* K4Li2AlGaP4 [I222]: hybrid DFT (HSE06) (remark: doubtful: it includes the strain energy of another functional's geometry) formation energy referenced to the Ibam phases of K2LiAlP2 and K2LiGaP2 0.603 meV/atom